At the LDA level, the (001) face of TiAgIn [C2/m] (d_slab = 9.6 Å) (remark: doubtful: a label or description may not fit the structure that was computed) shows a density of states within about 0.2 eV of the Fermi level of 0.979 states/eV per atom, a spin polarisation near the Fermi level of -6.95 % and a largest spin moment on one atom of 0.847 μB.
At the r²SCAN level, the (110) face of BaCd₂ [Imma] (d_slab = 11.0 Å) shows a density of states within about 0.2 eV of the Fermi level of 0.778 states/eV per atom.
At the SCAN+rVV10 level, the (001) face of IrInO₄ [P2/c] (d_slab = 10.6 Å) shows a density of states within about 0.2 eV of the Fermi level of 0.583 states/eV per atom.
At the GGA-PBEsol level, the (001) face of V₂Pd₃ [Cmcm] (d_slab = 4.3 Å) shows a density of states within about 0.2 eV of the Fermi level of 1.279 states/eV per atom.
According to TASK, the (100) face of Ba₂CuN₂ [I4/mmm] (d_slab = 4.0 Å) has a density of states within about 0.2 eV of the Fermi level of 1.110 states/eV per atom.
At the r²SCAN level, the (001) face of SiSn [Fmmm] (slab thickness 21.9 Å, H-passivated) shows a density of states within about 0.2 eV of the Fermi level of 0.033 states/eV per atom and a surface energy relative to the bulk and H2 molecules of 0.819 J/m².
According to vdW-DF2, the (110) surface of Pd3AuZn4 [P4/mmm] (10.2 Å film) (remark: doubtful) has a density of states within about 0.2 eV of the Fermi level of 0.293 states/eV per atom.
At the HSE06 level, the (100) face of LaCuNiGe₂ [P4/nmm] (d_slab = 4.2 Å) shows a density of states within about 0.2 eV of the Fermi level of 0.322 states/eV per atom.
At the HISS level, the (010) surface of Ag2Al [P21/m] (7.5 Å film) shows a density of states within about 0.2 eV of the Fermi level of 0.223 states/eV per atom.
At the GGA-PBEsol level, the (112̄0) face of MnFe₂Ni [R3̄m] (d_slab = 6.1 Å) (remark: doubtful) shows a density of states within about 0.2 eV of the Fermi level of 1.191 states/eV per atom, a spin polarisation near the Fermi level of -25.03 % and a largest spin moment on one atom of 3.199 μB.
According to HSEsol, the (001) surface of RhAl8 [I4/mmm] (7.9 Å film) (remark: doubtful) has a density of states within about 0.2 eV of the Fermi level of 0.291 states/eV per atom.
At the HSE06 level, La₅Ag₄Cu [P4/mmm] shows a density of states within about 0.2 eV of the Fermi level of 0.669 states/eV per atom.
At the r2SCAN+D3(BJ)-ATM level, the (101̄0) face of MgScGa [P6̄2m] (d_slab = 18.1 Å) shows a density of states within about 0.2 eV of the Fermi level of 0.490 states/eV per atom.
According to GGA-PBEsol, Pd₄Au₃Sn₂ [C2/m] has a density of states within about 0.2 eV of the Fermi level of 0.308 states/eV per atom.
According to r²SCAN, the (110) face of VCrMnSi [F4̄3m] (d_slab = 4.0 Å) (remark: doubtful) has a density of states within about 0.2 eV of the Fermi level of 0.525 states/eV per atom, a spin polarisation near the Fermi level of -32.06 % and a largest spin moment on one atom of 3.072 μB.
According to HSE06, a film, in (0001) orientation, of MgAg₃Zn₃ (roughly 9 angstroms thick, using the ordered phase's crystallographic axes) has a density of states within about 0.2 eV of the Fermi level of 0.349 states/eV per atom.
According to HSE06, the (001) face of Mg₃MoN₃ [Cmcm] (d_slab = 8.9 Å) has a density of states within about 0.2 eV of the Fermi level of 0.174 states/eV per atom.
At the HSE06 level, the (110) face of Hf₂Pd₃Ag [P4mm] (d_slab = 4.8 Å) shows a density of states within about 0.2 eV of the Fermi level of 0.381 states/eV per atom.
According to r²SCAN, the (100) surface of LaIrRhSnP [P4/nmm] (8.2 Å film) has a density of states within about 0.2 eV of the Fermi level of 0.606 states/eV per atom.
At the LDA level, ZrAuCu [P6̄m2] shows a density of states within about 0.2 eV of the Fermi level of 0.613 states/eV per atom and a mean Fermi velocity of 4.549 10⁵ m/s.
At the rev-vdW-DF2 level, the (010) face of TaRhGe [Pnma] (d_slab = 7.7 Å) shows a density of states within about 0.2 eV of the Fermi level of 0.792 states/eV per atom.
According to WC, the (101) surface of Ga2Sn2Bi [I4/mmm] (11.2 Å film) has a density of states within about 0.2 eV of the Fermi level of 0.450 states/eV per atom.
According to OFR2, TiNbMo [P3m1] has a density of states within about 0.2 eV of the Fermi level of 1.190 states/eV per atom and a mean Fermi velocity of 3.184 10⁵ m/s.
According to r2SCAN+rVV10, the (110) face of FeZn [P4/mmm] (d_slab = 5.4 Å) has a density of states within about 0.2 eV of the Fermi level of 0.784 states/eV per atom, a spin polarisation near the Fermi level of -53.15 % and a largest spin moment on one atom of 2.913 μB.